First-principles data

Within hybrid DFT (HSE06), V<sub>5</sub>Ga (Cmmm, #65) (on the lattice of V5Si) is found to have an average DOS within approximately ±0.2 eV of the Fermi level of 0.803 states/eV per atom.
Within LAK, AlB<sub>2</sub>N<sub>3</sub> (I-4m2, #119) (+1.5% biaxial strain in the (110) plane) is found to have an average volume per atom of 7.5 Å^3/atom.
Within WC, SnGe<sub>2</sub>Se<sub>6</sub> (C2/c, #15) is found to have a calculated lowest direct band-gap energy E<sub>dir</sub> of 1.198 eV.
ZnCd<sub>4</sub>S<sub>2</sub>Se<sub>3</sub> (R3m, #160) was studied in PET-MAD-S 1.6 (machine-learned potential) (remark: without LO-TO splitting), where its top zone-centre optical mode equals 294 cm-1.
Within SCAN, CaIn<sub>2</sub>Ga<sub>2</sub> (P-3m1, #164) is found to have an E<sub>f</sub> of -0.31 eV per atom.
Cs<sub>3</sub>RbAu<sub>2</sub>P<sub>2</sub> (Pm, #6) was studied in DFT (PBEsol), where its minimum optical phonon frequency ω<sub>min</sub> at the Γ point (imaginary modes negative) equals 32.76 cm-1.
In4SiO8 (C2/m) was studied in DFT (PBEsol), where its E<sub>f</sub> equals -1.73 eV per atom.
Within DFT (r2SCAN), ZrPd<sub>2</sub>Au (Fmmm, #69) is found to have an average DOS within approximately ±0.4 eV of the Fermi level of 0.321 states/eV per atom.